Computed values

Compound  Space group  System  Theory  Remark  Result
GaAs  F-43m  P on Ga's site at the Ga core of the 30° Shockley partial, Burgers vector 1/6⟨112⟩, line along ⟨110⟩, glide plane (111), core structure: glide set, with its core atoms paired along the line, one defect per 16.0 Å of line  HSE06 on r²SCAN geometries  the same calculation in r2SCAN missed its lab check in Si; includes the potential of a charged line, which depends on the cell  binding energy to the dislocation (positive = attractive) at a Fermi level 0.42 eV above the VBM 1.68 eV; binding energy to the dislocation (positive = attractive) at a Fermi level 1.27 eV above the VBM 1.44 eV
SiC  F-43m, no. 216  As dopant on the Si sublattice at the C-core Lomer dislocation (pure edge), Burgers vector 1/2⟨110⟩, line along ⟨110⟩, glide plane (001), core structure: 5/7 ring, one defect per 12.3 Å of line  dielectric-dependent r²SCAN hybrid on r²SCAN geometries  the same calculation in r2SCAN missed its lab check in Si; the crystal between the cell's cores is strongly sheared  dislocation binding energy of the defect with charge +1, positive if attractive 0.07 eV
InP  F-43m, no. 216  substitutional Si on the P site at the P-core 30° Shockley partial, Burgers vector 1/6⟨112⟩, line along ⟨110⟩, glide plane (111), core structure: glide set, with its core atoms paired along the line, one defect per 16.7 Å of line  DFT (r2SCAN)  this method missed its lab check in Si; includes the potential of a charged line, which depends on the cell  dislocation binding energy of the defect with charge -1, positive if attractive 0.71 eV
Si  Fd-3m  interstitial Hf at the Frank partial of interstitial type, Burgers vector 1/3⟨111⟩, line along ⟨110⟩, fault plane (111), core structure: 5/7 ring, with every atom fourfold, one defect per 15.4 Å of line  HSE06 on r²SCAN geometries  the same calculation in r2SCAN missed its lab check  defect–dislocation binding energy at midgap E$_F$, q = 0 at the core and q = +1 in the bulk, positive for attraction 1.85 eV; dislocation binding energy of the defect with charge +1, positive if attractive 1.66 eV; dislocation binding energy of the defect with charge 0, positive if attractive 2.23 eV